First-principles data

| formula | space group | case | theory | remark | result |
|---|---|---|---|---|---|
| ordered Si2.5Ge0.5C2 | Cm | [100], [010] shear strain component = +2.25% | PET-OMat-S (machine-learned potential) | - | energy relative to the unstrained cell 1.939 meV/atom; shear stress 2.127 GPa |
| Ge3Si | P3m1 | +2.4% uniaxial strain along [11-20] | PBEsol | - | energy relative to the unstrained cell 4.913 meV/atom; uniaxial stress, positive in tension 3.048 GPa |
| LaYAl2O6 | I-42m | -3% isotropic strain within the (001) plane | PET-OMat-S (machine-learned potential) | - | energy relative to the unstrained cell 21.21 meV/atom; mean in-plane stress, positive in tension -11.17 GPa |
| strontium metaniobate | P4/mmm | +2.25% isotropic strain within the (001) plane | PET-OMat-S (machine-learned potential) | - | energy relative to the unstrained cell 16.17 meV/atom; mean in-plane stress, positive in tension 7.704 GPa |
| Li6Hf2O7 | C2/c | (001)-plane biaxial strain: +3%, cell clamped out of plane | PBE | - | energy relative to the unstrained cell 15.15 meV/atom; mean in-plane stress, positive in tension 7.689 GPa |
| ZrSnSe4 | - | sheet, +3% biaxial strain in its plane | PET-OMat-S+D3(BJ) (machine-learned potential) | - | energy relative to the unstrained cell 15.52 meV/atom; mean in-plane stress, positive in tension 1.847 N/m |
| ordered Si0.5Ge0.5 | P6_3mc | -4.5% isotropic strain within the (11-20) plane | PBEsol | doubtful | energy relative to the unstrained cell 47.72 meV/atom |
| stannite Ag2ZnSnTe4 | - | -1.5% axial strain in the [001] direction | MACE-MPA-0 (machine-learned potential) | - | energy relative to the unstrained cell 0.464 meV/atom; uniaxial stress, positive in tension -0.292 GPa |
| Hf2PtNiGe2 | P-4m2 | (001)-plane biaxial strain: +2%, cell clamped out of plane | PET-MAD-S 1.6 (machine-learned potential) | - | energy relative to the unstrained cell 13.65 meV/atom; mean in-plane stress, positive in tension 5.848 GPa |
| Na6PBi | R-3m | (0001)-plane biaxial strain: +3.6%, cell clamped out of plane | SevenNet-0 (machine-learned potential) | - | energy relative to the unstrained cell 9.817 meV/atom; mean in-plane stress, positive in tension 1.598 GPa |
| C49 titanium disilicide | Cmcm | (001)-plane biaxial strain: +1.5%, cell clamped out of plane | PBEsol | - | energy relative to the unstrained cell 5.638 meV/atom; mean in-plane stress, positive in tension 4.433 GPa |
| La2Ni2GaAs | Imm2 | (001)-plane biaxial strain: +1.5%, cell clamped out of plane | SevenNet-0 (machine-learned potential) | - | energy relative to the unstrained cell 4.695 meV/atom; mean in-plane stress, positive in tension 2.298 GPa |
| ordered Ta0.5Nb0.5W2.5Mo0.5 | R3m | -1.6% isotropic strain within the (0001) plane | PBEsol | - | energy relative to the unstrained cell 11.93 meV/atom; mean in-plane stress, positive in tension -7.461 GPa |
| palmierite-type Ba3Nb2O8 | - | [0001], [1-100] shear strain component = +1.8% | PET-OMAD-S (machine-learned potential) | - | energy relative to the unstrained cell 0.357 meV/atom; shear stress 0.365 GPa |
| rhenium | P6_3/mmc | +3% axial strain in the [0001] direction | EAM (force field) | - | energy relative to the unstrained cell 23.30 meV/atom; uniaxial stress, positive in tension 17.01 GPa |
| ordered Ta0.5Nb0.5O2 | Pmmm | uniaxially strained by +2.4% along [010], zero transverse strain | PBEsol | doubtful | energy relative to the unstrained cell 10.76 meV/atom |
| HfZrNi6 | P-6m2 | -0.5% biaxial strain in the (10-10) plane | PET-OMat-S (machine-learned potential) | - | energy relative to the unstrained cell 0.594 meV/atom; mean in-plane stress, positive in tension -1.513 GPa |
| La2RuAlO6 | I4/m | +1.5% isotropic strain within the (001) plane | MACE-MPA-0 (machine-learned potential) | - | energy relative to the unstrained cell 4.241 meV/atom; mean in-plane stress, positive in tension 3.696 GPa |
| ordered Al0.5Ga1.5O3 | Cm | +2% axial strain in the [001] direction | GFN1-xTB (tight binding) | - | energy relative to the unstrained cell 2.336 meV/atom; uniaxial stress, positive in tension 3.361 GPa |
| In3Al3AsSb5 | Pmm2 | +2% biaxial strain in the (001) plane | MACE-MPA-0+D3(BJ) (machine-learned potential) | - | energy relative to the unstrained cell 4.098 meV/atom; mean in-plane stress, positive in tension 1.059 GPa |
| antimony sulfide | R-3m | -0.75% isotropic strain within the (0001) plane | r²SCAN+D4 | - | energy relative to the unstrained cell 1.025 meV/atom; mean in-plane stress, positive in tension -0.883 GPa |
| ordered GaSe0.25S0.75 | P3m1 | +1.5% isotropic strain within the (0001) plane | PBE+D3(BJ) | doubtful | energy relative to the unstrained cell 3.461 meV/atom |
| Ti8C5 | R-3m | +1% biaxial strain in the (11-20) plane | PET-OMat-S (machine-learned potential) | - | energy relative to the unstrained cell 2.795 meV/atom; mean in-plane stress, positive in tension 3.576 GPa |
| Th2Sn3Bi3 | R-3m | +1.5% uniaxial strain along [0001] | r2SCAN | - | energy relative to the unstrained cell 1.361 meV/atom; uniaxial stress, positive in tension 0.896 GPa |